Within PBEsol ΔSCF on r2SCAN+rVV10 geometries, a surface Hf atom (bonded to 6 O, and to O of the adsorbate; 1.1 Å below the adsorbate-free surface's top heavy atom) beside intact adsorbed iPrOH on hydroxylated (001) face of monoclinic-phase HfO2 bearing 7.6 bridging OH groups per square nanometer (adsorbed at a surface density of 0.95 × 10¹⁴ per cm²) (remark: its lab check passed, but had no case like this; its calibration, in a metal, may not carry over; less sure for a transition metal in a compound) is found to have an EB(Hf 4f7/2) (adsorbate-free surface E_vac = 0, calibrated to one experimental line) of 21.05 eV.

A Hf atom (in C6H18HfN3; bonded to 3 N, and to 2 O of the surface) of the adsorbed product of the step Hf(NMe2)4 → Hf(NMe2)3* + NMe2* on bare (010) face of beta-Ga2O3 (adsorbed at a surface density of 0.73 × 10¹⁴ per cm²) was studied in r2SCAN ΔSCF on r2SCAN+rVV10 geometries (remark: its lab check passed, but had no case like this; the surface is metastable, as it has a lower form; its calibration, in a metal, may not carry over; the product may have lower forms; less sure for a transition metal in a compound), where its EB(Hf 4f7/2) (adsorbate-free surface E_vac = 0, calibrated to one experimental line) equals 21.93 eV.

Within r2SCAN ΔSCF on r2SCAN+rVV10 geometries, a Hf atom (bonded to 4 I, and to Co and 3 Si of the surface) of intact adsorbed HfI4 on pristine CoSi2(111) terminated by a complete Si–Co–Si triple layer (adsorbed at a surface density of 0.91 × 10¹⁴ per cm²) (remark: its lab check passed, but had no case like this; its calibration, in a metal, may not carry over; at best metastable, as a reacted form is lower; less sure for a transition metal in a compound) is found to have a Hf 4f7/2 binding energy (referenced to the Fermi level, calibrated to one measured line) of 15.86 eV.

Within HSE06 ΔSCF on r2SCAN+rVV10 geometries, a Hf atom (bonded to 4 I, and to 2 O of the surface) of intact adsorbed HfI4 on hydroxylated (-111) face of monoclinic-phase ZrO2 bearing 4.5 bridging OH groups per square nanometer (adsorbed at a surface density of 0.75 × 10¹⁴ per cm²) (remark: its lab check passed, but had no case like this; its calibration, in a metal, may not carry over; a bond of the surface opens; less sure for a transition metal in a compound) is found to have an EB(Hf 4f7/2) (adsorbate-free surface E_vac = 0, calibrated to one experimental line) of 21.36 eV.